DFT results

formula & symmetry & method & remark & Na$_{2}$PdH$_{4}$–Ag$_{2}$PdH$_{4}$ mixing energy (I4/mmm endmembers as reference) [meV/atom] \\
\hline
AgH$_{4}$NaPd & #119 & PBE & doubtful: the cell and its end members may not have kept one structure & 14.84 \\